Calculated properties

formula & space group & case & theory & mean isomer shift against Ru metal [mm/s] \\
\hline
Ba$_2$RhRuO$_6$ & C2/m, no. 12 & ruthenium-99 Mössbauer spectra & DFT-r2SCAN & -0.09 \\
Ca2Ru3Ir2B4 & Fmmm & 99Ru Mössbauer spectrum & DFT-r2SCAN & -0.13 \\
VRu$_2$Ir & Ama2, no. 40 & ruthenium-99 Mössbauer spectra & DFT-r2SCAN & 0.02 \\
Sr$_2$Ru$_3$B$_5$ & C2, no. 5 & ruthenium-99 Mössbauer spectra & DFT-r2SCAN & -0.07 \\